Calculated properties

Formula & Symmetry & Functional & Resistivity at 300 K (a) [μΩ cm] & Resistivity at 300 K (c) [μΩ cm] \\
\hline
SrAu2Al2 & P4/nmm & r2SCAN meta-GGA & 19 & 48 \\